* tetragonal Y2NiZnC (P4/mmm, #123): DFT (r2SCAN) density of states within about 0.2 eV of the Fermi level 0.775 states/eV per atom, Drude plasma energy (mean over directions) 3.998 eV, Drude plasma energy (in the basal plane) 3.800 eV, Drude plasma energy (along c) 4.369 eV, resistivity times mean free path, ρλ (mean over directions) 13.13 10⁻¹⁶ Ω m², resistivity times mean free path, ρλ (in the basal plane) 15.04 10⁻¹⁶ Ω m²
* ZrMn3CoCu (R3m): DFT (r2SCAN) (remark: doubtful: it relaxed to a cell whose proportions differ from the given one's by over 8%) density of states within about 0.4 eV of the Fermi level 0.704 states/eV per atom, spin polarisation near the Fermi level -40.65 %, highest zone-centre vibration of the computed cell 372.6 cm⁻¹, largest spin moment on one atom 3.350 μB, energy of mixing from ZrCo4Cu and ZrMn4Cu in the F-43m structure -211.7 meV/atom
* V6WGe (Pm-3): DFT (LDA) volume 13 Å³ per atom
* LiSrP (P63/mmc): hybrid DFT (HSE06) computed smallest direct gap 2.163 eV, median energy of the optical transitions 4.813 eV
* orthorhombic Ti2CoPtNi2Zn2 (C222, #21): revTPSS (remark: doubtful: it includes the strain energy of another functional's geometry) energy of formation -0.5 eV per atom
* NbPtGe (P63mc): r2SCAN+rVV10 energy of formation -0.5 eV per atom
* Nb2Pd3 (Immm), -3% uniaxial strain along [010]: r2SCAN+SOC volume 16 Å³ per atom
* trigonal ordered Ge0.125Si0.875 (P3m1, #156): GFN1-xTB (tight binding) computed band gap 0.4 eV